DFT results

When tetragonal ZnCd4Te5 (I-4m2, No. 119) is calculated with DFT (r2SCAN), the directionally averaged hole effective mass (harmonic mean) is 0.222 m_e. We ran PET-OMAD-S (machine-learned potential) on monoclinic Zn2HgCd3Se6 (Cm, No. 8) and found that its V/N is 26 Å³ per atom. We ran HSE12s on orthorhombic TiHfGe (Ima2, No. 46) and found that its mean density of states in a window of roughly ±0.4 eV centred on EF is 0.389 states/eV per atom, its VRH shear modulus G is 98.40 GPa, its Hill Young's modulus EH is 240.7 GPa, its highest zone-center phonon frequency of the computed cell is 297.3 cm-1, its formation energy referenced to the I4/mcm phases of Hf2Ge and Ti2Ge is 35.66 meV atom⁻¹ and its Poisson's ratio (Hill) is 0.223. When Pb3Bi2Se6 (R-3m) is calculated with mTASK, the conduction-band effective mass is 0.26 m_e.